Calculated properties

With RPBE ΔSCF on r²SCAN+rVV10 geometries, we obtain for a surface Ir atom (bonded to 9 Ir, and to N of the adsorbate; 0.1 Å above the adsorbate-free surface's top heavy atom) beside intact adsorbed HNMe2 on clean Ir(111) (coverage = 0.98/nm2) (remark: its lab check passed, but had no case like this) an Ir 4f7/2 binding energy (referenced to the Fermi level, calibrated to one measured line) of 60.68 eV and a binding energy offset of the iridium 4f7/2 photoemission peak from the substrate's own peak of -0.13 eV.